Simulation summary

CsInAs [Immm] | r2SCAN+rVV10, with faces that a learned potential relaxed and DFT didn't | E_form of a 5 nm particle from MLFF-relaxed slabs not re-relaxed in DFT -0.371 eV/atom
Sc2CI [#194], face: (0 0 1) | r2SCAN, with faces that a learned potential relaxed and DFT didn't | E_form of a 5 nm particle from MLFF-relaxed slabs not re-relaxed in DFT -0.762 eV/atom
neodymium tantalate [#61] | r2SCAN, with faces that a learned potential relaxed and DFT didn't | E_form of a 5 nm particle from MLFF-relaxed slabs not re-relaxed in DFT -3.308 eV/atom
Ti4GeN3 [#166] | PBEsol, with faces that a learned potential relaxed and DFT didn't | E_form of a 5 nm particle from MLFF-relaxed slabs not re-relaxed in DFT -1.436 eV/atom
Zr2Ta2In2C3 [#164] | r2SCAN, with faces that a learned potential relaxed and DFT didn't | E_form of a 5 nm particle from MLFF-relaxed slabs not re-relaxed in DFT -0.457 eV/atom
Hf4Co2N [Fd-3m] | r2SCAN, with faces that a learned potential relaxed and DFT didn't | E_form of a 5 nm particle from MLFF-relaxed slabs not re-relaxed in DFT -0.484 eV/atom
RbSi2O3(AsO4) [#84] | r2SCAN+rVV10, with faces that a learned potential relaxed and DFT didn't | E_form of a 5 nm particle from MLFF-relaxed slabs not re-relaxed in DFT -2.292 eV/atom
Ta5WSb2 [#123], face: (0 0 1) | r2SCAN, with faces that a learned potential relaxed and DFT didn't | E_form of a 5 nm particle from MLFF-relaxed slabs not re-relaxed in DFT 0.289 eV/atom
MgVSi2O6 [#15] | r2SCAN, with faces that a learned potential relaxed and DFT didn't | E_form of a 5 nm particle from MLFF-relaxed slabs not re-relaxed in DFT -2.756 eV/atom
hexagonal alpha-aluminium sulfide | r2SCAN+rVV10, with faces that a learned potential relaxed and DFT didn't | E_form of a 5 nm particle from MLFF-relaxed slabs not re-relaxed in DFT -1.133 eV/atom
Ba3GaTe4Br [#140] | PBEsol, with faces that a learned potential relaxed and DFT didn't | E_form of a 5 nm particle from MLFF-relaxed slabs not re-relaxed in DFT -1.332 eV/atom
AgTa2Se4 [#26] | r2SCAN, with faces that a learned potential relaxed and DFT didn't | E_form of a 5 nm particle from MLFF-relaxed slabs not re-relaxed in DFT -0.612 eV/atom